DFT results

With PBE0, we obtain for RaSrDy4O8 in Pmc21 (remark: 4f moments left out) a net magnetic moment μ of 0.00 μB/atom.
With HSEsol, we obtain for Ag3Se4Cl in C2 a net magnetic moment μ of 0.00 μB/atom.